Calculations on rhombohedral MgGePBi (R3m, #160) (uniaxial strain ε = -1.6% along [1$\bar{1}$00]) with GGA-PBE yield a volume of 26.0 Å³/atom. With Tersoff (force field), we obtain for monoclinic GeSi$_2$ (Cm, #8) (uniaxial strain ε = -2% along [010]) an energy relative to the unstrained cell of 3.731 meV/atom and a uniaxial stress, positive in tension of -2.825 GPa. With PET-OMat-S (machine-learned potential), we obtain for orthorhombic Ga$_2$AlPAs$_2$ (Imm2, #44) (remark: without LO-TO splitting) a top optical phonon of 400 cm-1. Calculations on tetragonal Mn-Fe-Ni compound MnFe$_5$Ni$_6$ (P4/mmm, #123) ((001) biaxial strain, ε = -1%) with GGA-PBEsol yield a density of states within about 0.4 eV of the Fermi level of 0.949 states/eV per atom, a spin polarisation near the Fermi level of -5.48 %, a largest spin moment on one atom of 2.495 μB, an energy relative to the unstrained cell of 2.348 meV/atom and a mean in-plane stress, positive in tension of -3.441 GPa. With PBE+U, we obtain for MnFeCr4O8 (Imm2) a largest spin moment on one atom of 4.570 μB. With GGA-PBEsol, we obtain for orthorhombic lutetium chromium germanide LuCrGe$_2$ (Cmcm, #63) an energy of formation of -0.23 eV/atom. With PET-OMAD-S (machine-learned potential), we obtain for hexagonal Hf-Ag-Sn compound HfAgSn (P$\bar{6}$2m, #189) a lowest optical phonon at the zone centre (negative if imaginary) of 45.32 cm⁻¹. Calculations on tetragonal hafnium tantalum niobium carbide Hf$_2$Ta$_3$Nb$_2$C$_7$ (I4mm, #107) ((001) biaxial strain, ε = +1%) with GGA-PBEsol yield a strain normal to the (001) plane of -0.335 %. With GGA-PBE, we obtain for monoclinic Li-Mg-Sn compound LiMg$_2$Sn (Cm, #8) ([100]–[010] shear strain: +4.5%) a density of states within about 0.2 eV of the Fermi level of 0.332 states/eV per atom and a mean Fermi velocity of 8.927 10⁵ m/s. With PET-MAD-S 1.6 (machine-learned potential), we obtain for rhombohedral C$_3$GeSi$_6$ (R3m, #160) an elastic constant C44 of 84.75 GPa. With BLYP, we obtain for TaW3N4 (Amm2) a density of states within about 0.2 eV of the Fermi level of 0.501 states/eV per atom. Calculations on rhombohedral gallium monophosphide (R$\bar{3}$m, #166) with GGA-PBEsol yield an energy relative to the wurtzite structure of 115.3 meV/atom. Calculations on rhombohedral Si$_3$C$_2$ (R3m, #160) ((0001) biaxial strain, ε = -1.5%) with LDA yield a calculated band gap of 0.00 eV. With GGA-PBE, we obtain for monoclinic ordered Sn$_{0.5}$Si$_{0.5}$O$_2$ (P2$_1$, #4) a density of 3.114 g/cm³, a mean distance to the nearest neighbour of 1.683 Å, a lattice constant a of 5.324 Å, a lattice constant b of 8.984 Å, a lattice constant c of 5.400 Å and a β of the conventional cell of 119.5 °. Calculations on Mo2S2SeTe (P3m1) with LDA yield a calculated band gap of 0.33 eV. With PBE+D3(BJ), we obtain for TiSnSe4 (P2/m) a lattice constant a of 5.826 Å, a lattice constant b of 3.642 Å, a lattice constant c of 6.606 Å, a density of 5.715 g/cm³, a mean distance to the nearest neighbour of 2.597 Å and a β of the conventional cell of 90.31 °. With rev-vdW-DF2, we obtain for Bi2Te3-type indium sesquitelluride a density of states at the Fermi level of 0.247 states/eV per atom. With GGA-PBE, we obtain for trigonal ordered CdS$_{0.5}$Se$_{0.5}$ (P3m1, #156) a lowest optical phonon at the zone centre (negative if imaginary) of 26.78 cm⁻¹. Calculations on orthorhombic ordered CdSe$_{0.5}$Te$_{0.5}$ (Ima2, #46) with GGA-PBEsol yield an energy relative to the R3m order of -2.034 meV/atom. With GGA-PBEsol, we obtain for C15 CaAl2 (Fd-3m) a density of states within about 0.2 eV of the Fermi level of 0.455 states/eV per atom and a melting point of 1418 K. Measurements on it find a melting point of 1353 K. Calculations on kyanite (Al$_2$SiO$_5$) (at 4.5 GPa) with GGA-PBEsol yield a calculated smallest direct gap of 5.891 eV. In experiments on Al2SiO5 (kyanite, P-1) at ambient pressure, the band gap is 9.4 eV (300 K, normal-incidence specular reflectance). With GGA-PBE, we obtain for orthorhombic strontium yttrium iridium carbide SrYIr$_4$C$_4$ (F222, #22) (at 8 GPa) a density of states within about 0.2 eV of the Fermi level of 0.391 states/eV per atom. With GGA-PBE, we obtain for Co2NiAg (R3m) a net moment of 0.99 μB/atom. With GGA-PBE, we obtain for monoclinic SnGeSb$_4$Te$_8$ (C2/m, #12) ((100) biaxial strain, ε = -0.8%) a longest distance from Te to its first shell of neighbours of 3.357 Å and a strain normal to the (100) plane of 0.831 %. Calculations on InAl3O6 (R3) with LDA (remark: doubtful: it includes the strain energy of another functional's geometry) yield an energy of formation of -3.08 eV/atom. Calculations on orthorhombic lithium tantalum niobium oxide Li$_2$TaNbO$_6$ (Pmm2, #25) with MACE-MPA-0 (machine-learned potential) yield a shear modulus (Hill average) of 53.09 GPa, a Young's modulus (Hill average) of 135.4 GPa, a Poisson's ratio (Hill average) of 0.276, a longitudinal speed of sound in a polycrystal of 5.912 km/s, a transverse speed of sound in a polycrystal of 3.291 km/s and an elastic Debye temperature of 464.1 K. Calculations on tetragonal Ti$_2$Pt$_2$GeSi (P$\bar{4}$m2, #115) ((001) biaxial strain, ε = +1.5%) with PW91 yield an energy relative to the unstrained cell of 4.376 meV/atom and a mean in-plane stress, positive in tension of 2.729 GPa. With GGA-PBEsol, we obtain for AgAuB2C2 (P-3m1) (remark: doubtful: it includes the strain energy of another functional's geometry) an energy of formation of 0.39 eV/atom. With MACE-MPA-0 (machine-learned potential), we obtain for orthorhombic molybdenum niobium nitride MoNb$_2$N$_3$ (Immm, #71) an energy of formation of -0.65 eV/atom. With LAK, we obtain for cubic Ta-Ag compound TaAg$_3$ (Pm$\bar{3}$m, #221) a density of states within about 0.2 eV of the Fermi level of 1.638 states/eV per atom. With GGA-PBE, we obtain for hexagonal ordered ZnSe$_{0.5}$Te$_{0.5}$ (P$\bar{6}$m2, #187) a density of states within about 0.2 eV of the Fermi level of 0.228 states/eV per atom and a mean Fermi velocity of 5.041 10⁵ m/s. Calculations on trigonal SnSSe (P$\bar{3}$m1, #164) with LDA yield a density of states at the Fermi level of 0.466 states/eV per atom.